{"formula": "Si(100)(2×1) with two H atoms per dimer (one on each Si)", "case": "etch step (*Si)2(*SiH)Si• + XeF2(g) → (*Si)2(*SiH)SiF + XeF(g) (the dangling bond taking F from XeF2), 1.18 nm² slab model", "xc": "HSE06-D3(BJ)//r²SCAN+rVV10", "remark": "this method missed its lab check on barriers; no saddle was found; other bonds change too; semilocal DFT tends to lower or remove radicals' barriers", "effective activation energy Ea,eff (largest rise from any state to any subsequent state, desorption included) [eV]": 3.06}
{"formula": "amorphous In-Ga-Zn oxide (In:Ga:Zn = 2:1:3)", "case": "O atom (bonded to 1 In and 2 Zn; 3.63 Å from the defect) at an O vacancy holding one H (charge +1; as H on metal; the missing O was bonded to 4 In; nearest metals In at 2.1 Å, In at 2.2 Å, In at 2.4 Å, In at 2.7 Å and Zn at 3.0 Å)", "xc": "HSE06 on r²SCAN geometries", "remark": "such values missed their lab check; a learned potential made the glass", "C_Q(¹⁷O) [MHz]": 5.44}
{"formula": "rutile O2Ti", "case": "Ru(Ti) center, charge +1, spin 3/2, about D2h symmetry, nucleus: Ru with 6 O at 1.92 to 1.96 Å, part of the defect and with the most spin", "xc": "r²SCAN on HSE06 geometries", "remark": "transition-metal guests' couplings missed their lab check; the orbital term is left out, and may be large", "A_iso(¹⁰¹Ru) [MHz]": 64.5, "¹⁰¹Ru anisotropic hyperfine constant b (A∥ = a + 2b) [MHz]": 1.00}
{"formula": "zinc-blende ZnS(110) at one H2S per top Zn, of which 1/3 have split into SH and H", "case": "surface S atom (bonded to Zn, and to Ti of the adsorbate; accepting 2 H bonds from S; 0.1 Å below the adsorbate-free surface's top heavy atom) beside the adsorbed product of the step S-H* + TiCl4 → S-TiCl3* + HCl, surface coverage 0.82 nm⁻²", "xc": "HSE06 ΔSCF on r²SCAN+rVV10 geometries", "remark": "its lab check passed, but had no case like this; the surface is metastable, as it has a lower form; the product may have lower forms", "EB(S 2p3/2) (adsorbate-free surface E_vac = 0, calibrated to one experimental line) [eV]": 166.31, "XPS chemical shift of S 2p3/2 from the substrate component [eV]": -0.05}
{"formula": "SiCl2F* → SiClF* + Cl* on Co/Si-terminated CoSi2(110)", "xc": "optB88-vdW//rev-vdW-DF2", "remark": "the same calculation in rev-vdW-DF2 missed its lab check", "activation energy from the adsorbed reactant [eV]": 0.17}
{"formula": "aqueous conversion of [Mn(CH2N5)(OH)(H2O)4] (distorted octahedral, sextet, ligand bound by 1 ring N) to [Mn(CH2N5)(OH)(H2O)2] (tetrahedral, sextet, ligand bound by 1 ring N)", "case": "balanced by liquid water; ligand, in any protonation state: 5-aminotetrazolate", "xc": "LC-ωPBE-D3(BJ)/SMD//B3LYP-D4 with no outer waters", "remark": "not checked against measurements", "change in standard Gibbs free energy at 25 °C [kJ/mol]": -8.2}
{"formula": "ZrCl4 on α-quartz SiO2(10-10) bearing 7.6 vicinal silanols per nm²", "case": "adsorbed without dissociation, 0.76/nm²", "xc": "r²SCAN+rVV10", "remark": "this method missed its lab check", "energy of adsorption, negative when adsorption is favorable [eV]": -1.02}
{"formula": "extra silver atom in CH2-bridged organosilicate glass (SiCOH) with a CH2 bridge fraction of 0.25", "case": "q = +1, midgap Fermi level, mean over the most stable site in each supercell", "xc": "r²SCAN+rVV10 on r²SCAN geometries", "remark": "not checked against measurements; the glass is a bond-switching model", "E_sol vs. bulk Ag [eV]": 2.12, "formation energy with μ_Ag set to the energy of an isolated Ag atom [eV]": -1.05}
{"formula": "W-site Ta at the symmetric tilt grain boundary with (112) boundary plane and [1-10] tilt axis in C11b WSi2", "case": "Γ = 1/0.82 atoms/nm²", "xc": "r²SCAN", "remark": "not checked against measurements", "Rice-Wang change in cleavage work per impurity atom (negative when embrittling), impurity at its minimum-energy site on either cleaved surface [eV]": 0.46, "ΔW_sep per unit area with the solute on its preferred fracture surface, at the most stable site [J/m^2]": 0.09, "E_seg^FS (substitutional in bulk WSi2 → lowest-energy site on either fracture surface, negative = bound) [eV]": -0.20}
{"formula": "rutile GeO2 (P42/mnm) with F on 1.04% of the O sites (7.5×10²⁰ cm⁻³)", "case": "periodic array of neutral dopants, at the undoped r2SCAN lattice, no spin-orbit coupling", "xc": "r²SCAN", "remark": "the same calculation in HSE06 missed its lab check", "shift of the absorption onset to higher energy on filling the rigid bands of the undoped host with as many electrons [eV]": 1.048, "rigid-band conductivity effective mass of the pure host at the same free-electron density [m_0]": 0.412, "unscreened plasma energy of the undoped host in the rigid-band approximation at the same electron concentration [eV]": 1.58}
{"formula": "ordered Hf0.5Zr0.5O2", "sg": "Pc, no. 7", "case": "(W(Hf)–v(Hf)) defect complex, polar orthorhombic phase, Hf and Zr in alternate (001) planes, charge -1, spin 1/2, about C1 symmetry, nucleus: Zr with 7 O at 2.03 to 2.30 Å, 4.17 Å from the atom with the most spin", "xc": "HSE", "remark": "this charge is never the stable one", "⁹¹Zr quadrupole coupling constant CQ [MHz]": 22.6, "EFG asymmetry parameter η": 0.06, "∫(ρ↑ − ρ↓) dV over the atom's Voronoi cell [electrons]": 0.006, "site-projected net spin of s character (PAW sphere) [electrons]": 0.002, "PAW-sphere p spin population of the atom [electrons]": 0.001, "d-projected spin magnetization within the atom's PAW sphere [electrons]": 0.003}
{"formula": "I elimination from SiI3N(C(CH3)(NCH(CH3)2))(CH(CH3)2)* on Ni/Si-terminated NiSi(010), lattice axes ordered b < a < c, yielding SiI2N(C(CH3)(NCH(CH3)2))(CH(CH3)2)* + I*", "xc": "harmonic transition-state theory on rev-vdW-DF2", "remark": "this method missed its lab check on barriers; the surface itself rearranges; a lower, chelated state may have been missed", "log10 of the rate constant of the forward reaction in s⁻¹ at 200 °C": 9.6, "log10 of the rate constant of the forward reaction in s⁻¹ at 300 °C": 9.9, "log10 of the rate constant of the forward reaction in s⁻¹ at 400 °C": 10.1}
{"formula": "Cu", "sg": "Fm-3m, no. 225", "case": "(100) cleavage through a layer of substitutional Be on Cu sites, 3.92 Be atoms/nm² (1 per 4 primitive surface cells), charge-neutral supercell, cleaved between atomic layers 1.79 Å apart", "xc": "RPBE on rescaled r²SCAN geometries", "remark": "not checked against measurements", "relaxed work of separation W_sep (both surfaces combined) [J/m^2]": 2.58}
{"formula": "GaN", "case": "(P(N)–Ga(i)) defect complex, ground-state configuration in each charge state", "xc": "HSE", "remark": "not checked against measurements", "(3+/+) transition level above the valence band [eV]": 2.01, "pressure coefficient of the energy separation from the VBM up to the (+3/+1) level [meV/GPa]": 12, "pressure dependence of the (+3/+1) level depth below EC, d(EC − ET)/dP [meV/GPa]": 26}
{"formula": "Al(acac)(CH3) adsorbed on Al-terminated Ni2Al3(10-11)", "case": "acac: acetylacetonate", "xc": "rev-vdW-DF2", "remark": "this method missed its lab check", "energy of formation from Al(s), CH4(g), H2O(g) and H2(g) [eV]": 1.81}
{"formula": "aqueous reaction Ti(OSiH3)2(OH)-OSiH3 + HCl (Ti–O cleavage, Ti silicate cluster model)", "case": "explicit solvation by 3 extra waters, 1 molar etchant in preassociated form, bond from metal to entering group formed first", "xc": "LC-ωPBE-D3(BJ)/SMD//B3LYP-D4", "remark": "this method missed its lab check; the change with temperature is unreliable; the metal has fewer neighbors than in many solids, so may react far more easily than its film; the metal may hold too few waters; ωB97M-V's barriers on metals are below measured ones; forms with a further bridge, which can be much lower, were left out", "log10 of the Eyring rate constant per bond (s⁻¹) at 80 °C and 1 M preassociated etchant": 5.2}
{"formula": "GaN(1-100) with an overlayer of SiO2", "case": "Ga atom (bonded to 1 O at 1.87 Å and 3 N at 1.92 to 2.07 Å; 2.8 Å from the defect's centre; 1.6 Å into the GaN from the interface) at an N vacancy with added 2 H (charge 0; spin moment 1 μB; 0.3 Å into the amorphous SiO2 from the interface) in a stack", "xc": "r²SCAN ΔSCF on HSE06 geometries", "remark": "atoms' shifts narrowly missed their lab check; one small model of the interface; the mean of any spin-split line; atoms move off their sites; a lower structure may be missing", "Ga 2p binding energy shift referenced to the average in the interior of defect-free GaN [eV]": 0.56}
{"formula": "reaction Zr(CH3NCH2)(N(CH3)2)2(Cp)* → Zr(N(CH3)2)2(Cp)* + CH3NCH2* on Al-terminated D023-ZrAl3(110)", "xc": "rev-vdW-DF2", "remark": "this method missed its lab check", "activation energy from the adsorbed reactant [eV]": 0.65}
{"formula": "MoP", "sg": "P-6m2, no. 187", "case": "Rh dissolved, chemical-potential range limited by precipitation of the pure elements or by vacancies forming spontaneously, without other compounds as competing phases", "xc": "PBEsol on r²SCAN geometries", "remark": "not checked against measurements", "equilibrium Ea for interstitial diffusion from the ground-state site, Mo-rich [eV]": 5.30, "equilibrium Ea for interstitial diffusion from the ground-state site, P-rich [eV]": 6.83}
{"formula": "HfSiO4", "sg": "I41/amd", "case": "La on Hf's site next to P on Si's site, charge +1, spin 1/2, about C2v symmetry, nucleus: Si with 4 O at 1.61 to 1.62 Å, 4.18 Å from the atom with the most spin, mean of 2 alike", "xc": "r²SCAN on HSE06 geometries", "remark": "not a gapped ground state in this method", "∫(ρ↑ − ρ↓) dV over the atom's Voronoi cell [electrons]": -0.003}
{"formula": "amorphous In-Ga oxide (In:Ga = 1:5)", "case": "Ga atom (neighbours O at 1.84, 1.85 and 1.87 Å; H at 1.58 Å; nearest metal Ga at 2.90 Å; 1.58 Å from the defect) at an O vacancy with one H 3.0 Å away (charge -1; as H on metal; the missing O was bonded to 3 Ga; the metals nearest to the vacant site are Ga at 1.4 Å, Ga at 1.7 Å, Ga at 2.2 Å, Ga at 3.5 Å and Ga at 3.5 Å)", "xc": "LAK on r²SCAN geometries", "remark": "such values missed their lab check; a learned potential made the glass; metals trap two of the electrons, and in HSE06 such forms are almost never as stable as charge +1; includes a lasting rearrangement of the glass", "NQCC C_Q for Ga-71 [MHz]": 7.8, "EFG asymmetry parameter η": 0.80}
{"formula": "cleavage of the Si–N bond of the silicon nitride cluster model Si(NH2)2(OH)-NHSiH3 by H3PO4 in aqueous solution", "case": "no explicit water beyond the model, etchant concentration 1 mol·L⁻¹, associative mechanism", "xc": "LC-ωPBE-D3(BJ)/SMD//B3LYP-D4", "remark": "this method missed its lab check", "reactant-complex free energy at 25 °C, referenced to the free reactants [kJ/mol]": -31.6, "G_rel of the Si–O bond-forming, H-transfer transition state TS1 (25 °C, zero at separated reactants) [kJ/mol]": -11.2, "free energy of intermediate 1 (adduct) at 25 °C with respect to the separated reactants [kJ/mol]": -84.7, "relative free energy at 25 °C of the adduct formed as the second intermediate, with the sum of the isolated reactants set to zero [kJ/mol]": -51.4, "Gibbs free energy of TS3 (H transfer) relative to the separated reactants at 25 °C [kJ/mol]": -46.7, "relative Gibbs energy of intermediate 3 (adduct, 25 °C, separated reactants = 0) [kJ/mol]": -65.2}
{"formula": "(110) surface of molybdenum, initially bare, with 14.3 nitrogen atoms added per square nanometer", "case": "recoil ejection of N from the surface, one trajectory with 8.372 eV imparted along the outward normal to the topmost atom, N, held to the surface by 2 N-Mo bonds, 0.84 nm² surface cell at 0 K", "xc": "r²SCAN molecular dynamics", "N rise (t = 68.85 fs) [angstrom]": 3.54}
{"formula": "Ru(0001)-(1×1)-H with H in all fcc hollows", "case": "Si atom (in a molecule with no bond to the surface; bonded to N and 3 C) of intact adsorbed trimethyl(pyrrolidino)silane, surface coverage 0.99 nm⁻²", "xc": "r²SCAN+rVV10", "Si-N bond distance [angstrom]": 1.75, "shortest Si–C bond length [angstrom]": 1.86, "longest Si–C bond length [angstrom]": 1.88, "height h above the top non-H atom of the adsorbate-free slab [angstrom]": 4.5}